First-principles data

| Compound | Space group | Theory | Result |
|---|---|---|---|
| BeOs | Pm-3m | GGA-PBE | mass density 15.05 g/cm³; ΔE vs. competing phases 176 meV per atom; cohesive energy of the solid 6.09 eV/atom; density of states at the Fermi level 0.76 per eV per atom |
| ScYS3 | Pnma | r²SCAN | volume 21.3 Å³/atom |